Simulation summary

Calculations on Sc2Fe3Rh in P6_3/mmc, no. 194 with DFT (r2SCAN) yield an ε2 at 0.5 eV excluding the intraband (Drude) term of 54, an ε2 at 0.75 eV excluding the intraband (Drude) term of 72, an ε2 at 1 eV excluding the intraband (Drude) term of 48, an ε2 at 1.25 eV excluding the intraband (Drude) term of 41, an ε2 at 1.5 eV excluding the intraband (Drude) term of 33 and an ε2 at 2 eV excluding the intraband (Drude) term of 18.